Crystal & Case & Theory & Remark & Result \\
\hline
gaseous MoO2(acac)2 & name: bis(acetylacetonato)dioxomolybdenum & B2GP-PLYP-D3(BJ)//ωB97X-D3(BJ) & not checked against measurements & vertical ionization energy 8.79 eV; IE_ad 8.13 eV; EA (vertical) 0.16 eV; EA_adiab 1.00 eV; first VDE of the corresponding monoanion 1.37 eV \\
gaseous Mo(CO)(NO) & name: carbonyl(nitrosyl)molybdenum & ωB97M-V//ωB97X-D3(BJ) & not checked against measurements; a ground state's spin is unsure; spin-contaminated & vertical ionization energy 7.24 eV; IE_ad 6.89 eV \\
gaseous Zr(NCO)4 & name: tetrakis(isocyanato)zirconium & r2SCAN-D4//ωB97X-D3(BJ) & not checked against measurements & vertical ionization energy 10.11 eV; IE_ad 10.23 eV; EA (vertical) 1.11 eV; EA_adiab 1.62 eV; first VDE of the corresponding monoanion 2.37 eV \\
gaseous VCl3(NMe2) & name: trichloro(dimethylamido)vanadium & r2SCAN-D4//ωB97X-D3(BJ) & not checked against measurements & vertical ionization energy 8.04 eV; EA (vertical) 1.93 eV; EA_adiab 2.47 eV; first VDE of the corresponding monoanion 2.80 eV \\
gaseous TiCl4(CO) & name: carbonyltetrachlorotitanium & ωB97M-V//ωB97X-D3(BJ) & not checked against measurements & vertical ionization energy 11.46 eV; IE_ad 10.47 eV; EA (vertical) 2.59 eV; EA_adiab 3.21 eV; first VDE of the corresponding monoanion 3.66 eV \\
gaseous IrMeF & name: fluoro(methyl)iridium & PBE0-D3(BJ)//ωB97X-D3(BJ) & not checked against measurements; a ground state's spin is unsure & vertical ionization energy 9.04 eV; first adiabatic ionization energy (cation relaxes to a rearranged structure) 8.59 eV; EA (vertical) 1.55 eV; VDE of the anion after isomerisation 2.41 eV \\
gaseous RuO2F2 & name: difluorodioxoruthenium & ωB97M-V//ωB97X-D3(BJ) & not checked against measurements; unsure, as CCSD(T) disagrees & vertical ionization energy 11.47 eV; EA (vertical) 3.04 eV; first VDE of the corresponding monoanion 3.90 eV \\
gaseous W(NH3) & name: amminetungsten & PBE0-D3(BJ)//ωB97X-D3(BJ) & not checked against measurements & vertical ionization energy 5.74 eV; IE_ad 5.75 eV; adiabatic EA with the anion optimized to a complex of weakly interacting fragments 0.26 eV; VDE of the anionic complex of weakly interacting fragments 0.96 eV \\